DFT results

[DFT (r2SCAN)] amorphous InGaZnO₄ with a low mass density of 5.53 g cm⁻³, Ga atom (bonded to 4 O; 3.64 Å from the defect) at an O vacancy (charge +2; the missing O was bonded to 2 In and 1 Ga; nearest metals In at 2.2 Å, Ga at 2.3 Å, In at 2.4 Å, In at 3.3 Å and Ga at 3.6 Å) (remark: not checked against measurements; a learned potential made the glass; without the cell's charged background, about 0.2 eV higher per unit of positive charge; with the core hole its sign may differ): initial-state Ga 1s binding-energy shift (relative to its element's mean in the defect-free film) = 0.20 eV, initial-state Ga 1s binding-energy shift (relative to the same atom without the defect) = 0.02 eV